Simulation summary

formula, case, theory, remark, energy of segregation from the most favorable bulk W site (negative for exothermic segregation) [eV]
O interstitial at the asymmetric Σ27 (1 -4 1)/(-11 -4 5) grain boundary in bcc W (θ = 35.4°), "site no. 2 of 88 in order of increasing energy from a machine-learning potential, 0.78 solutes per nm²", RPBE, not checked against measurements; the solute changed the boundary's structure, -3.12